tetragonal Ba₂TiRuO₆ (I4/mmm, No. 139), La-on-Ba substitution (La_Ba), 1 of 6 replaced
functional: r²SCAN+rVV10
DOS within ~0.4 eV of EF: 0.222 states/eV per atom
spin polarisation near the Fermi level: -95.61 %
net spin magnetization integrated over the cell: 5 Bohr magnetons
largest atomic spin magnetic moment: 1.110 Bohr magnetons

Cd6SSe5 (P31m)
functional: DFT (r2SCAN)
shear modulus (VRH average): 15.18 GPa
Hill-averaged Young's modulus: 41.58 GPa
elastic stiffness c11: 74.58 GPa
elastic stiffness c12: 45.54 GPa
elastic stiffness c13: 38.74 GPa
elastic stiffness c33: 84.01 GPa

monoclinic KZrSe₂F (010) (P2₁/m, No. 11), t_film = 7.7 Å
functional: HISS
electron affinity (EA): 2.99 eV

D0c Pt₃Al, Ni-on-Al substitution (Ni_Al), 12.5% Ni doping
functional: DFT (r2SCAN)
lattice parameter along the a axis: 5.497 Å
lattice parameter c: 7.761 Å

orthorhombic Ba₂AuCu (110) (Amm2, No. 38), t_film = 9.7 Å
functional: DFT-PBEsol
workfunction: 2.48 eV

BaSr3Zn2 (P4mm), (110) surface, 11.1 Å film
functional: DFT-PBEsol
workfunction: 2.67 eV

tetragonal Sr₂PtZn₇ (P4̄m2, No. 115), neutral Zn vacancy (V_Zn) (site 5 of 5), calculated in a cell of 30 atoms
functional: DFT (r2SCAN)
mean outward displacement of first-shell atoms from the defect site: -0.134 Å
max. displacement of host atoms: 0.546 Å

orthorhombic Sc₆Ru₅Sn (001) (Immm, No. 71), t_film = 6.8 Å
functional: hybrid DFT (HSE06)
remark: doubtful: it includes the strain energy of another functional's geometry
γ_surf: 2.37 J m⁻²

CuAlTe₂, freestanding sheet
functional: DFT (r2SCAN)
electron affinity (EA): 3.32 eV

inverse Heusler Fe₂CoSi (F4̄3m, No. 216), Rh-on-Co substitution (Rh_Co), 1 of 8 replaced
functional: hybrid DFT (HSE06)
remark: doubtful: it includes the strain energy of another functional's geometry
substitution energy: -1.69 eV

orthorhombic Mg₃V₂O₈ (Cmce, No. 64), W-on-Mg substitution (W_Mg) (site 1 of 2), 1 of 6 replaced
functional: r²SCAN+rVV10
remark: doubtful: differences from other cells or methods may come from unequal k-meshes, smearings or other settings
largest atomic spin magnetic moment: 0.964 Bohr magnetons

orthorhombic Pt₅Al₃ (Pbam, No. 55), Ir-on-Pt substitution (Ir_Pt) (next to 5 Al and 7 Pt), 1 of 20 replaced
functional: DFT-PBEsol
DOS within ~0.4 eV of EF: 0.265 states/eV per atom

tetragonal LaAgO (100) (P4/nmm, No. 129), t_film = 10.0 Å
functional: DFT (LDA)
remark: doubtful: the gap is so narrow that the bands may be crossed or inverted
calculated bandgap: 0.02 eV

orthorhombic Pt₆NiZn₂ (Fmmm, No. 69), neutral Pt vacancy (V_Pt) (next to 2 Ni, 8 Pt and 2 Zn), calculated in a cell of 27 atoms
functional: hybrid DFT (HSE06)
remark: doubtful: the cells may be in different spin or electronic states, so their differences needn't come from the stated change
DOS within ~0.4 eV of EF: 0.353 states/eV per atom
net spin magnetization integrated over the cell: 4.976 Bohr magnetons

tetragonal ordered Ta₀.₈₇₅Nb₀.₁₂₅ (I4/mmm, No. 139)
functional: DFT (r2SCAN)
DOS within ~0.2 eV of EF: 1.310 states/eV per atom

Mn3Ga4 (R-3m), (10-11) surface, 10.6 Å film
functional: hybrid DFT (HSE06)
DOS within ~0.2 eV of EF: 0.315 states/eV per atom
spin polarisation near the Fermi level: -4.36 %
largest atomic spin magnetic moment: 4.282 Bohr magnetons

hexagonal Ru₄Pt (P6₃/mmc, No. 194), Au-on-Pt substitution (Au_Pt), 16.7% Au doping
functional: DFT (r2SCAN)
DOS within ~0.4 eV of EF: 0.912 states/eV per atom

rhombohedral Mg₄Pd₃ (R3̄, No. 148), neutral H at an interstitial site (Hᵢ), calculated in a cell of 28 atoms
functional: vdW-DF-cx
DOS within ~0.4 eV of EF: 0.362 states/eV per atom

tetragonal BaMg₂AgIn (I4mm, No. 107), neutral O at an interstitial site (Oᵢ), calculated in a cell of 45 atoms
functional: DFT-PBEsol
DOS within ~0.4 eV of EF: 0.654 states/eV per atom

monoclinic ordered Mg₀.₅Hg₀.₅Se (010) (Cm, No. 8), t_film = 8.6 Å
functional: DFT (LDA)
remark: doubtful: it includes the strain energy of another functional's geometry
γ_surf: 0.46 J m⁻²

tetragonal YSc₂N₃ (100) (P4/nmm, No. 129), t_film = 8.2 Å
functional: DFT-PBEsol
γ_surf: 2.57 J m⁻²

SnSi3 (Pmmn), (100) surface, 6.0 Å film, hydrogen-capped
functional: MS-B86bl
ionization potential (IP): 4.92 eV

TiCu2 (Cmcm), (010) surface, 9.0 Å film
functional: DFT-PBEsol
workfunction: 4.58 eV

rhombohedral RuCoNi₂ (112̄0) (R3̄m, No. 166), t_film = 7.6 Å
functional: PBEsol+SOC
workfunction: 4.55 eV